Simulation summary

* monoclinic Ta4Zr2C5Si [Pm, No. 6], neutral carbon-site vacancy (VC) (site 4 of 5), 24-atom cell: HSE density of states within about 0.4 eV of the Fermi energy 0.261 states/eV per atom
* orthorhombic Sc4Sb3Se [Pmm2, No. 25]: HSE density of states within about 0.4 eV of the Fermi energy 0.315 states/eV per atom
* orthorhombic Rh2Cd5 intermetallic [Pbam, No. 55], neutral argon interstitial defect (Ar(i)), 28-atom cell: r2SCAN+SOC density of states within about 0.4 eV of the Fermi energy 0.348 states/eV per atom
* tetragonal lanthanum rhodium gold arsenide (La2Rh4AuAs3) [P-4m2, No. 115]: HSE (remark: doubtful: the average over energy may be far from the value at the Fermi level itself, and can even change the other way) density of states within about 0.4 eV of the Fermi energy 0.387 states/eV per atom
* tetragonal iron cobalt tin nitride (Fe2CoSnN) [P4/mmm, No. 123], neutral cobalt on the tin site (CoSn), 30-atom cell: r²SCAN density of states within about 0.4 eV of the Fermi energy 0.612 states/eV per atom, spin polarization P close to the Fermi level -42.65 %, total magnetization of the cell 32.03 Bohr magnetons, maximum atom-resolved spin moment 2.438 Bohr magnetons
* orthorhombic Sr2MgAg3Bi4 intermetallic [C222, No. 21], sodium incorporated on the strontium sublattice (NaSr), 1 in 6: HISS density of states within about 0.4 eV of the Fermi energy 0.118 states/eV per atom
* monoclinic hafnium zirconium titanium nitride (HfZrTi4N6) [Cm, No. 8]: AM05 density of states within about 0.4 eV of the Fermi energy 0.401 states/eV per atom
* Pd6Sb2P [P31m], neutral Sb-on-Pd antisite (12-fold site), 27-atom cell: r²SCAN density of states within about 0.4 eV of the Fermi energy 0.413 states/eV per atom
* monoclinic YNi4Cu8 intermetallic [C2/m, No. 12], neutral copper-site vacancy (VCu) (10-fold site), 26-atom cell: r²SCAN density of states within about 0.4 eV of the Fermi energy 0.625 states/eV per atom
* trigonal vanadium molybdenum gallium carbide (VMo3Ga2C2) [P3m1, No. 156], neutral molybdenum on the vanadium site (Mo(V)), 32-atom cell: r²SCAN density of states within about 0.4 eV of the Fermi energy 0.565 states/eV per atom
* trigonal titanium disilicide [P3_212, No. 153], molybdenum incorporated on the silicon sublattice (MoSi), 1 in 18: rMS-RPBEl density of states within about 0.4 eV of the Fermi energy 0.463 states/eV per atom
* Sc4RuAg3 [P4/mmm], neutral Sc vacancy (13-fold site), 32-atom cell: GGA-PBEsol density of states within about 0.4 eV of the Fermi energy 0.846 states/eV per atom
* monoclinic PtHf3S4Te4 [P2/m, No. 10], neutral tellurium-site vacancy (VTe) (site 2 of 2), 24-atom cell: LDA density of states within about 0.4 eV of the Fermi energy 0.376 states/eV per atom
* tetragonal SrMg6Al2 intermetallic [P4/mmm, No. 123], neutral boron interstitial defect (B(i)), 72-atom cell: HSE density of states within about 0.4 eV of the Fermi energy 0.358 states/eV per atom
* MnFeCu2Te4 [P-42m]: N12 (remark: not the ground state) density of states within about 0.4 eV of the Fermi energy 0.757 states/eV per atom, spin polarization P close to the Fermi level -2.64 %, maximum atom-resolved spin moment 2.813 Bohr magnetons, MCA energy (positive for easy-axis anisotropy) 0.453 meV per atom, magnetocrystalline anisotropy energy density (positive for an easy axis) 3.201 MJ/m³, orbital moment m_orb of the most strongly magnetic element 0.081 Bohr magnetons
* Ba3SnN [P63/mmc], neutral Sn vacancy, 30-atom cell: optPBE-vdW density of states within about 0.4 eV of the Fermi energy 0.707 states/eV per atom
* tetragonal strontium rhodium silicide (SrRh4Si3) [P4/mmm, No. 123]: MVS density of states within about 0.4 eV of the Fermi energy 0.348 states/eV per atom
* MgNiSi3 [I4mm]: HSE density of states within about 0.4 eV of the Fermi energy 0.283 states/eV per atom
* monoclinic strontium palladium nickel arsenide (Sr2PdNiAs4) [Pm, No. 6], silver incorporated on the palladium sublattice (AgPd), 1 in 4: BLYP (remark: doubtful: the average over energy may be far from the value at the Fermi level itself, and can even change the other way) density of states within about 0.4 eV of the Fermi energy 0.417 states/eV per atom
* Ti2NiAl3 [P63/mmc]: GGA-PBEsol density of states within about 0.4 eV of the Fermi energy 0.926 states/eV per atom, spin polarization P close to the Fermi level -7.08 %, Voigt–Reuss–Hill shear modulus 95.31 GPa, isotropic Young's modulus in the Voigt–Reuss–Hill (VRH) scheme 230.9 GPa, elastic stiffness constant C11 257.2 GPa, elastic stiffness constant C12 57.05 GPa
* trigonal tungsten aluminum nitride (W5AlN6) [P3m1, No. 156]: HISS density of states within about 0.4 eV of the Fermi energy 0.449 states/eV per atom
* CrSnO4 [I-4m2]: optB88-vdW density of states within about 0.4 eV of the Fermi energy 0.288 states/eV per atom, spin polarization P close to the Fermi level 98.55 %, maximum atom-resolved spin moment 1.932 Bohr magnetons
* tetragonal ScCoIn5 intermetallic [P4/mmm, No. 123], neutral indium-site vacancy (VIn) (11-fold site), 28-atom cell: HSE density of states within about 0.4 eV of the Fermi energy 0.356 states/eV per atom
* LaRhSn3 [I4mm], neutral B interstitial, 25-atom cell: optB88-vdW density of states within about 0.4 eV of the Fermi energy 0.403 states/eV per atom